First-principles data

## wurtzite-derived Zn2PN3, [100] axis strained uniaxially by +1%
r2SCAN+D3(BJ) results
calculated smallest direct gap: 3.861 eV

## InLu3S6 [R3]
GGA-PBEsol results
hole mass (harmonic mean over directions): 0.559 m_e
shear modulus (Hill average): 27.51 GPa
Young's modulus (Hill average): 74.06 GPa
elastic constant C11: 119.1 GPa
elastic constant C12: 68.19 GPa